DFT results

Formula & Space group & System & Method & Remark & Highest optical phonon frequency at Γ [cm-1] \\
\hline
MgFeO$_4$ & Pnc2 & in the MgRuO$_4$ lattice & DFT-r2SCAN & without LO-TO splitting & 720 \\
MgScPtAg & F$\bar{4}$3m & - & DFT-PBEsol & without LO-TO splitting & 270 \\
Mo$_2$PtNi & P4/mmm & - & DFT-PBEsol & without LO-TO splitting & 218 \\
ZrMn$_2$As$_2$ & I4/mmm & - & DFT-PBEsol & without LO-TO splitting & 314 \\
Nb$_2$Mo$_3$ & R$\bar{3}$m & under 2 GPa pressure & DFT-r2SCAN & without LO-TO splitting & 249 \\
Cd$_2$HgZnSe$_4$ & Cm & biaxially strained by +1.6% in the (001) plane & Stillinger-Weber (force field) & without LO-TO splitting & 297 \\
Ti$_2$ZnGa & P4/mmm & - & PET-MAD-S 1.6 (machine-learned potential) & without LO-TO splitting & 316 \\
MgLu$_2$SnO$_6$ & R$\bar{3}$ & - & DFT-PBEsol & without LO-TO splitting & 644 \\